DFT results

Q: What does r2SCAN+U give for MnFe3V2(PO4)6 (#1)?
A: The shear modulus is 47.6 GPa, the Young's modulus is 129 GPa, the Poisson ratio is 0.36, the density is 3.48 g/cm³, the hydrostatic bulk modulus is 150 GPa and the universal anisotropy index is 1.1.